Calculations on Fe6AlGaSi4 (space group I4/mmm) (+3% uniaxial strain along [001], other dimensions held) with PBEsol yield a lowest zone-centre optic mode frequency (negative when imaginary) of 128.6 1/cm. Calculations on BCl2CsO3Zn2 (space group R32) (biaxial ε_∥ = -1.5%, (0001) plane) with HSE06 yield a theoretical band-gap energy of 5.5 eV.